r2SCAN+rVV10 predicts that simple cubic As has a shear modulus of 52 GPa and a Young's modulus of 131 GPa. In the lab, As (R-3m) shows a Young's modulus of 75.8 GPa.
r2SCAN meta-GGA predicts that ScCrTeO6 in P-31c, No. 163 has a shear modulus of 96 GPa and a Young's modulus of 245 GPa.
r2SCAN+rVV10 gives BiPtTe in P2_13, No. 198 a shear modulus of 39 GPa and a Young's modulus of 104 GPa.
r2SCAN meta-GGA gives tetragonal Heusler Rh2FeSn a shear modulus of 84 GPa and a Young's modulus of 222 GPa.
r2SCAN+U predicts that DyCrTeO6 in P-31c has a shear modulus of 82 GPa and a Young's modulus of 211 GPa.
r2SCAN meta-GGA gives MnFe5 in Cmmm, No. 65 a shear modulus of 70 GPa and a Young's modulus of 182 GPa.
r2SCAN+U gives Ca2Fe7O11 in C2/m, No. 12 a shear modulus of 74 GPa and a Young's modulus of 192 GPa.
r2SCAN+rVV10 predicts that YHg2Te in Cmcm, No. 63 has a shear modulus of 19 GPa and a Young's modulus of 52 GPa.
DFT (PBEsol) gives MoB in I41/amd a shear modulus of 216 GPa and a Young's modulus of 533 GPa. As measured, it has a Young's modulus of 345 GPa (α, 298 K).
r2SCAN meta-GGA gives Sc2Pd in Fd-3m, No. 227 a shear modulus of 33 GPa and a Young's modulus of 89 GPa.
r2SCAN meta-GGA gives TaV2W2Si10 in P6_222, No. 180 a shear modulus of 163 GPa and a Young's modulus of 388 GPa.
r2SCAN meta-GGA predicts that Ca6VO8 in Fm-3m, No. 225 has a shear modulus of 77 GPa and a Young's modulus of 189 GPa.
r2SCAN meta-GGA predicts that Na2SrCl4 in Cmcm, No. 63 has a shear modulus of 14 GPa and a Young's modulus of 36 GPa.
r2SCAN meta-GGA gives Sc2Zr5O13 in R3, No. 146 a shear modulus of 100 GPa and a Young's modulus of 259 GPa.
r2SCAN meta-GGA predicts that Lu2MnCo2 in Immm, No. 71 has a shear modulus of 39 GPa and a Young's modulus of 103 GPa.
r2SCAN meta-GGA predicts that Cd2BeTe3 in Cmc2_1, No. 36 has a shear modulus of 20 GPa and a Young's modulus of 52 GPa.
r2SCAN+U predicts that FeV(PO4)2F2 in P-1, No. 2 has a shear modulus of 41 GPa and a Young's modulus of 101 GPa.
r2SCAN+U predicts that La3CuO6 in P2/m, No. 10 has a shear modulus of 53 GPa and a Young's modulus of 141 GPa.
r2SCAN+rVV10 gives Zr2Se3S3 in Pm, No. 6 a shear modulus of 20 GPa and a Young's modulus of 52 GPa.
r2SCAN meta-GGA gives K2ThMo3O12 in C2/c a shear modulus of 22 GPa and a Young's modulus of 57 GPa.
r2SCAN meta-GGA predicts that ZrNi4As2 in P4_2/mnm, No. 136 has a shear modulus of 72 GPa and a Young's modulus of 192 GPa.
r2SCAN+rVV10 gives Zn3In2Te6 in C2 a shear modulus of 20 GPa and a Young's modulus of 50 GPa.
r2SCAN+rVV10 gives Tb2SbN in P4/nmm, No. 129 a shear modulus of 23 GPa and a Young's modulus of 63 GPa.
r2SCAN+rVV10 predicts that Sr3AlP3 in Cmce, No. 64 has a shear modulus of 29 GPa and a Young's modulus of 74 GPa.
r2SCAN meta-GGA gives CoGe2 in Cmce a shear modulus of 77 GPa and a Young's modulus of 197 GPa.
r2SCAN meta-GGA predicts that Zr3Mn4Si4 in Immm, No. 71 has a shear modulus of 98 GPa and a Young's modulus of 234 GPa.
r2SCAN meta-GGA gives Sr2Rh12Sn7 in P-6 a shear modulus of 23 GPa and a Young's modulus of 65 GPa.
r2SCAN meta-GGA predicts that Ti4ZnIn3 in P4/mmm, No. 123 has a shear modulus of 64 GPa and a Young's modulus of 158 GPa.
r2SCAN+U predicts that HfGeVO6 in P2/c, No. 13 has a shear modulus of 114 GPa and a Young's modulus of 294 GPa.
r2SCAN+rVV10 predicts that In4BiAs3 in P-43m, No. 215 has a shear modulus of 24 GPa and a Young's modulus of 62 GPa.
r2SCAN meta-GGA predicts that CaSn2O3 in Pnma, No. 62 has a shear modulus of 16 GPa and a Young's modulus of 40 GPa.
r2SCAN meta-GGA gives Th5CSb3 in P6_3/mcm, No. 193 a shear modulus of 50 GPa and a Young's modulus of 128 GPa.